Calculated properties

## cubic gallium monoarsenide, Ti_Ga defect, charge 0, spin 1/2, about D2d symmetry
r²SCAN on HSE06 geometries results
net unpaired spin on all arsenic atoms combined: -0.03 electrons
net unpaired spin on all gallium atoms combined: 0.07 electrons
net unpaired spin on all titanium atoms combined: 0.96 electrons